Computed values

tetragonal Sn$_{5}$Co$_{4}$ (#116) was studied in DFT-r2SCAN, where its site magnetic moment (max.) equals 1.43 μB, its μ$_{0M}$ equals 0.00 T and its absolute spin polarisation at the Fermi level equals 30 %.
Within DFT-r2SCAN, Ga$_{5}$Gd$_{3}$O$_{12}$ garnet is found to have a bulk modulus of 173 GPa. In the lab, it shows a bulk modulus of 172 GPa (garnet, single crystal, 298 K, from single-crystal stiffnesses).
Within r2SCAN+rVV10, orthorhombic Ga$_{3}$InSb$_{4}$ (#31) is found to have a D$_{calc}$ of 5.64 g cm⁻³, a decomposition energy (negative if stable) of 17 meV atom⁻¹ and an E$_{coh}$ per atom of 3.05 eV atom⁻¹.
Within r2SCAN+rVV10, Sc3TiMnP5 (P4/nmm) is found to have an E$_{f}$ of -1.29 eV atom⁻¹.
Within DFT-HSE06, rhombohedral NaSbF$_{6}$ (#148) is found to have a theoretical smallest direct band-gap energy E$_{g}$,dir of 7.82 eV.
orthorhombic NbCoSr$_{3}$N$_{4}$ (#19) was studied in DFT-r2SCAN, where its V/N equals 17.7 Å3/atom.
the (01$\bar{1}$3) trigonal Al$_{6}$CuPd$_{3}$Fe$_{2}$ surface (#164) was studied in DFT-PBEsol, where its workfunction equals 4.77 eV.
cubic Zn$_{2}$Co (#225) (no spin) was studied in DFT-r2SCAN, where its E$_{f}$ equals 0.39 eV atom⁻¹.
tetragonal Cr$_{2}$LaNaO$_{4}$ (#123) was studied in r2SCAN+U, where its magnetic moment per atom equals 0.00 μB/atom.
Within r2SCAN+rVV10, Th5CdAs2Se2 (R-3m) is found to have an E$_{f}$ of -1.29 eV atom⁻¹.
Within DFT-HSE06, triclinic AlCu$_{5}$La$_{12}$Si$_{3}$S$_{28}$ (#1) is found to have a theoretical electronic band gap of 2.78 eV.
Cu2RuS3 (C2/m) was studied in r2SCAN+rVV10, where its D$_{calc}$ equals 5.70 g cm⁻³, its decomposition energy (negative if stable) equals 258 meV atom⁻¹, its E$_{coh}$ per atom equals 4.25 eV atom⁻¹ and its total density of states (TDOS) at E$_{F}$ equals 0.30 per eV per atom.